Calculated properties

IrLaS₃ (Pnma), Ca_La defect; a hydrogen-like model (on r2SCAN's band mass) (remark: a hydrogen-like estimate); acceptor ionization energy 0.05 eV; deepest defect transition level, from the nearer of the VBM and CBM 0.05 eV
GeS2 (I-4), P on S's site; r2SCAN+rVV10, against HSE06's band edges; acceptor ionization energy 2.61 eV; acceptor PL peak energy 0.66 eV; classical energy barrier to non-radiative capture at the defect 0.24 eV
CuAl2VN4 (Pmn21), Be on Al's site; a hydrogen-like model (on r2SCAN's band mass) (remark: a hydrogen-like estimate); acceptor ionization energy 0.12 eV; deepest defect transition level, from the nearer of the VBM and CBM 0.12 eV
Br₁₂I₇IrLi₂O₁₄Y₁₄ (P1̄), Ca_Y defect; r2SCAN, against HSE06's band edges; acceptor ionization energy 0.50 eV; deepest defect transition level, from the nearer of the VBM and CBM 0.50 eV; acceptor PL peak energy 1.19 eV; classical energy barrier to non-radiative capture at the defect 0.70 eV